According to r2SCAN+rVV10, beta-cuprous mercuric iodide has a ∂E_g/∂p of 5.1 meV/GPa, a calculated hydrostatic deformation potential of the gap (dE_g/dlnV) of -0.12 eV, a calculated direct-gap volume deformation potential a_V of -0.12 eV and a bulk modulus B of 24.3 GPa.
At the r2SCAN+U+rVV10 level, VN2F4 (space group P2/m) shows a ∂E_g/∂p of -38.3 meV/GPa, a calculated hydrostatic deformation potential of the gap (dE_g/dlnV) of 0.41 eV, a calculated direct-gap volume deformation potential a_V of 0.13 eV, a logarithmic volume derivative of the magnetic moment of 0.02 and a bulk modulus B of 10.8 GPa.